Calculated properties

Within r²SCAN, rubidium iron zinc fluoride (RbFeZn<sub>3</sub>F<sub>9</sub>) (space group P-6c2) is found to have a total magnetic moment per atom of 0.29 μB/atom.
Within revTPSS, WRu2Pt (space group Amm2) (-3% biaxial strain in the (001) plane) is found to have a DOS within ~0.2 eV of E<sub>F</sub> of 0.707 states/eV per atom, an elastic strain energy of 44.62 meV per atom and a mean in-plane stress (negative in compression) of -17.69 GPa.
the Fe-Co-Cd compound FeCo<sub>2</sub>Cd (space group P4/mmm) was studied in PBEsol+SOC, where its total magnetic moment per atom equals 1.42 μB/atom.
Within r²SCAN, cadmium beryllium selenide (Cd<sub>3</sub>Be<sub>2</sub>Se<sub>5</sub>) (space group Imm2) is found to have a volume per atom of 23.6 Å3/atom.
Experiment gives AlSb (F-43m) a hole mass of 0.4 m_e. AlSb (space group F-43m) was studied in SCAN, where its m<sub>h</sub>* (harmonic average over directions) equals 0.188 m₀.
Within sX-LDA, AlBiSiS (space group P3m1) is found to have a calculated smallest valence-to-conduction band gap at the same k-point of 0.238 eV.
TiFe2Ga (space group Fm-3m) (+1.5% biaxial strain in the (001) plane) was studied in r²SCAN (remark: doubtful), where its density equals 7.124 g/cm³, its average nearest-neighbor distance ⟨d<sub>NN</sub>⟩ equals 2.591 angstrom, its minimum distance from Ti to its nearest neighbors equals 2.591 angstrom, its d<sub>max</sub> from Ti to its first coordination shell equals 2.591 angstrom and its (001) out-of-plane strain equals 4.048 %.
Within r²SCAN-L, nickel rhodium fluoride (NiRhF<sub>6</sub>) (space group P312) is found to have a total magnetic moment per atom of 0.37 μB/atom.
PbCd<sub>3</sub>Se<sub>2</sub>S<sub>2</sub> (space group P1) (Cm order with 64% unlike pairs) was studied in SevenNet-l3i5 (machine-learned potential), where its volume per atom equals 29.8 Å3/atom.
SrPd<sub>2</sub>GeP (space group I4mm) was studied in GGA-PBEsol, where its DOS within ~0.2 eV of E<sub>F</sub> equals 0.454 states/eV per atom.
Within HSE, potassium ruthenium oxide (KRuO<sub>3</sub>) (space group P2<sub>1</sub>/c) (+1% biaxial strain in the (001) plane) (remark: doubtful: two programs disagree under PBEsol) is found to have a maximum site-projected spin moment of 0.493 μ_B.
Within r²SCAN, strontium calcium palladium oxide (SrCaPd<sub>2</sub>O<sub>6</sub>) (space group Amm2) (-2.4% uniaxial strain along [010]) is found to have a volume per atom of 11.7 Å3/atom.